First-principles data

LiZnAsSe4 (101) in I-4; r²SCAN (remark: may be polar); surface energy per unit area: 0.29 J/m²
LiGaGeSiN4 (010) in Pc; r²SCAN; surface energy per unit area: 1.98 J/m²
Na4Ba8IBr3O24 in Pm-3m, (211) surface; r²SCAN; surface energy per unit area: 1.10 J/m²
CaYMnZrO6 in Cc, (111) surface; r²SCAN; surface energy per unit area: 1.26 J/m²
LaMn2N2 in P-3m1, (01-11) surface; r²SCAN; surface energy per unit area: 1.01 J/m²
Pb2TiTcO6 (100) in C2/m; r²SCAN; surface energy per unit area: 1.21 J/m²
Li6MgF8 (311) in Fm-3m; r²SCAN; surface energy per unit area: 0.79 J/m²
Mn3Cu4Si (0001) in P-6m2; r²SCAN; surface energy per unit area: 1.53 J/m²
Cu3Zn2Ga3S8 (110) in P-4; r²SCAN; surface energy per unit area: 0.55 J/m²
Zr4Sb3 (411) in I-43d; r²SCAN; surface energy per unit area: 1.24 J/m²
MgAl2Se4 (0001) in P-3m1; r²SCAN+rVV10; surface energy per unit area: 0.12 J/m²
PdPt9 in P4/m, (201) surface; r²SCAN; surface energy per unit area: 1.95 J/m²